crystal & case & theory & result \\
\hline
(Ca, Hf) co-doped layered hexagonal AlN with 8.33% Ca and 8.33% Hf on the cation sites, layers held flat & epitaxial constraint: wurtzite-phase (0001), biaxial strain +2%, single quasirandom configuration, Al$_{40}$Ca$_{4}$Hf$_{4}$N$_{48}$ & r²SCAN+rVV10 & volume per cation site 20.51 Å³; c/a ratio 1.358; mean in-plane stress (positive if tensile) -15.8 GPa \\
layered hexagonal (held flat) AlN with Sr on 12.5% of the cation sites and Hf on 12.5% of the cation sites & stress-free, one quasi-random Al36Sr6Hf6N48 cell & r²SCAN+rVV10 & volume per cation site 22.92 Å³; c/a ratio 1.222 \\
layered hexagonal phase of ZnO with cerium on 4.17% of the cation sites and a compensating cation-vacancy concentration of 4.17% of those sites, constrained to stay flat & fully relaxed, single Zn$_{44}$Ce$_{2}$O$_{48}$ SQS & r²SCAN+rVV10 & volume per cation site 22.59 Å³; c/a ratio 1.299 \\
zinc blende AlN with Sr on 4.17% of the cation sites and Ge on 4.17% of the cation sites & stress-free, one quasi-random Al44Sr2Ge2N48 cell & r²SCAN+rVV10 & volume per cation site 21.51 Å³ \\
polar Pca2₁ HfO$_{2}$ with cation-site fractions of 3.12% Ba and 6.25% Ta & fully relaxed, single Hf$_{29}$Ta$_{2}$BaO$_{64}$ SQS & r²SCAN+rVV10 & volume per cation site 33.48 Å³; mean polar displacement of the anions from their fluorite sites 0.290 Å \\
Y-doped ferroelectric orthorhombic HfO$_{2}$ (Pca2_1) with 12.5% of the cations substituted, the dopants clustered on neighboring sites and charge-compensating vacancies on 3.12% of the O sites & mechanically free, Hf$_{28}$Y$_{4}$O$_{62}$ cell, homogeneous polarization reversal along the pathway through the tetragonal polymorph & r²SCAN+rVV10 & volume per cation site (at the transition state) 33.69 Å³; calculated band gap (at the transition state) 4.66 eV \\
non-polar Pbcn phase of Hf$_{0.5}$Zr$_{0.5}$O$_{2}$ with 3.12% of the cations replaced by Ge and 3.12% by Ti & fully relaxed, single Hf$_{15}$Zr$_{15}$GeTiO$_{64}$ SQS & r²SCAN+rVV10 & volume per cation site 35.91 Å³ \\
polar o-Hf$_{0.5}$Zr$_{0.5}$O$_{2}$ with 6.25% of the cations replaced by Ca and 3.12% of the O sites left vacant as compensation & (111)-oriented film at 0% epitaxial strain, biaxial, one Hf$_{15}$Zr$_{15}$Ca$_{2}$O$_{62}$ special quasirandom structure, uniform switching in which polar layers become spacers and vice versa & r²SCAN+rVV10 & volume per cation site (at the transition state) 33.78 Å³; calculated band gap (at the transition state) 4.17 eV \\